Q: What does PBE give for θ-Al₂O₃?
A: The reciprocal of the direction-averaged inverse hole effective mass is 4.273 mₑ.

Q: What does SCAN give for tetragonal Ba₃HfTi₂O₉ in P4/mmm (at 9 GPa) (remark: doubtful)?
A: The reciprocal of the direction-averaged inverse hole effective mass is 1.151 mₑ.

Q: What does PW91 give for monoclinic ordered GeS₀.₅Se₀.₅ in P2₁/m?
A: The reciprocal of the direction-averaged inverse hole effective mass is 0.476 mₑ.

Q: What does PBEsol give for hexagonal Li₈GeO₆ in P6₃cm (-0.5% uniaxial strain along [1-100])?
A: The reciprocal of the direction-averaged inverse hole effective mass is 2.206 mₑ, the E_strained − E_unstrained is 0.093 meV atom⁻¹ and the σ_uniaxial (tensile > 0) is -0.619 GPa.

Task: estimate the PBE result for monoclinic HfO₂ in P2₁/c (+3.6% shear strain between [001] and [010]).
Answer: reciprocal of the direction-averaged inverse hole effective mass 2.463 mₑ, E_strained − E_unstrained 4.285 meV atom⁻¹ and shear component of the stress tensor 3.235 GPa

Task: estimate the LDA result for cubic KBaZrNbO₆ in F-43m (-0.8% biaxial strain in the (001) plane).
Answer: reciprocal of the direction-averaged inverse hole effective mass 1.297 mₑ, E_strained − E_unstrained 2.450 meV atom⁻¹ and direction-averaged in-plane stress σip (positive for tension) -3.689 GPa

Task: estimate the WC result for cubic Na₃InF₆ in Fm-3m (remark: doubtful).
Answer: reciprocal of the direction-averaged inverse hole effective mass 3.362 mₑ

Q: What does PBE+D3 give for monoclinic In₂GaAl₃N₆ in Cm (-0.75% biaxial strain in the (001) plane) (remark: doubtful)?
A: The reciprocal of the direction-averaged inverse hole effective mass is 0.600 mₑ.